DFT results

Task: estimate the r2SCAN+rVV10 result for a single W adatom on Cu(111) with Ag in a quarter of its top layer (remark: the added element's arrangement is assumed).
Answer: distance to the nearest Cu atom (at the easiest hop's saddle) 2.36 Å, height above the clean surface's outermost atom (at the easiest hop's saddle) 1.63 Å, Bader charge (at the easiest hop's saddle) 0.29 e and magnitude of its Hirshfeld spin moment (at the easiest hop's saddle) 3.90 μB